Simulation summary

Calculations on HfNbO4 [Pmmn] with PBE (remark: doubtful) yield a density of states within about 0.4 eV of the Fermi level of 0.514 states/eV per atom.